crystal, symmetry, method, remark, calculated least direct gap [eV]
LiPm2IrO6, P21/c, HSE, 4f levels left out, 1.53